First-principles data

compound  space group  functional  mean distance from Zr to its 6 nearest neighbours [Å]
PbZr2SnO8  Cmm2  GGA-PBEsol  2.101